Calculated properties

tetragonal Hf2Ta3Nb2C7 [I4mm] / r2SCAN-L (remark: doubtful: it includes the strain energy of another functional's geometry) / E_f -0.8 eV/atom
orthorhombic Co3Ru3Ni2Cu6 [Amm2] / DFT (r2SCAN) (remark: doubtful: it relaxed to a cell whose proportions differ from the given one's by over 8%) / E_f 0.2 eV/atom
tetragonal Zn12In [I4/mmm] / hybrid DFT (HSE06) / E_f 0.1 eV/atom
monoclinic ordered In0.5Al0.5Se0.875S0.125 [Pm] / DFT (LDA) (remark: doubtful: it includes the strain energy of another functional's geometry) / E_f -0.6 eV/atom
monoclinic Ru6Cu2IrCo6 [Cm] / DFT (PBEsol) (remark: not the ground state) / E_f 0.2 eV/atom
monoclinic ordered In0.5Ga0.5Se [C2/m], 2D sheet, thickness 1 layer / MACE-MPA-0+D3(BJ) (machine-learned potential) / E_f -0.5 eV/atom
orthorhombic PbSbO2I [Cmcm] / AM05 / E_f -1.1 eV/atom
tetragonal Ti3Ni2 [P4/mmm] / hybrid DFT (HSE06) (remark: doubtful: it includes the strain energy of another functional's geometry) / E_f -0.2 eV/atom
Nb7WCo16 [P-43m] / DFT (PBEsol) / E_f -0.2 eV/atom
tetragonal Ga2GeS [I-42d] / AM05 / E_f -0.3 eV/atom
monoclinic ordered FeAsSb0.5P0.5 [C2/m] / MS0 / E_f -0.3 eV/atom
monoclinic NiCo [P2/m] / r2SCAN+rVV10 (remark: doubtful: it includes the strain energy of another functional's geometry) / E_f 0.0 eV/atom
triclinic SbAlTe3 [P-1] / DFT (r2SCAN) / E_f -0.2 eV/atom
rock-salt ZrN [Fm-3m] / r2SCAN+SOC / E_f -1.9 eV/atom [measured: formation enthalpy = -366 kJ/mol (cubic)]
BaZn2 [Imma] / hybrid DFT (HSE06) (remark: doubtful: it includes the strain energy of another functional's geometry) / E_f -0.2 eV/atom
HfCrS2Te2 [P2/m], sheet, 1 layer / DFT (PBEsol) (remark: doubtful: it includes the strain energy of another functional's geometry) / E_f -0.7 eV/atom
FeNi4Al [C2/m] / hybrid DFT (HSE06) (remark: doubtful: it includes the strain energy of another functional's geometry) / E_f -0.3 eV/atom
orthorhombic Mn5Fe [Cmmm] / DFT (r2SCAN) (remark: doubtful: it includes the strain energy of another functional's geometry) / E_f 0.3 eV/atom
monoclinic YSc2Hf3C6 [C2/m] / DFT (PBEsol) / E_f -0.6 eV/atom
monoclinic PtSnNb2S8 [Pm] / rVV10 / E_f -0.8 eV/atom
monoclinic ordered GaTe0.25Se0.5S0.25 [Pm] / r2SCAN+D3(BJ) / E_f -0.6 eV/atom
cubic Li3TaO4 [I-43m] / DFT (PBEsol) / E_f -2.6 eV/atom
tetragonal Ru12AlGa2 [I4/m] / DFT (r2SCAN) / E_f 0.0 eV/atom
Heusler TiPd2Sn / hybrid DFT (HSE06) (remark: doubtful: it includes the strain energy of another functional's geometry) / E_f -0.8 eV/atom